hafnium zirconium ruthenium phosphide HfZrRu₂P₂ (space group P4̄m2)
functional: PBEsol
volume: 17.2 Å³/atom